crystal	space group	system	functional	remark	result
monoclinic PdSnSe4	C2/m, No. 12	relaxed from P-1	r²SCAN	doubtful: it includes the strain energy of another functional's geometry	formation energy -0.37 eV per atom
trigonal Mn2Ga2Si	P-3m1, No. 164	(0001) biaxial strain, ε = -1%	LDA	-	cell volume per atom 13.1 Å³/atom